## N on O's site with added H near the interface of amorphous SiO2 on amorphous InGaZnO4 (model 2), 6.4 Å into the amorphous InGaZnO4 from interface 1
HSE results
remark: one site in one model; a metastable level; the glass itself may hold the carrier; the defect moves or rebonds away from this site; an unsure charge correction; its depth differs with its charge; this method missed its lab check
transition level above valence band of amorphous InGaZnO4 (+4/+2): 2.12 eV

## Al-on-Ga substitutional defect near the amorphous Al2O3/amorphous InGaZnO4 heterointerface, 2.2 Å deep in the a-InGaZnO4 layer measured from interface 1, bonded to 5 O
TASK results
remark: one site in one model; one charge is only metastable; includes a wider rearrangement of the stack; the same calculation in HSE06 missed its lab check
transition level above valence band of amorphous InGaZnO4 (+1/0): -0.32 eV